Simulation summary

* O6ReV (C2): r²SCAN ρ_calc 5.45 g/cm³, E_hull (compound itself excluded from the hull) 23 meV/atom, E_coh per atom 5.64 eV/atom
* NSi (Cmc21): r²SCAN high-frequency dielectric constant ε_∞ (r2SCAN) 4.68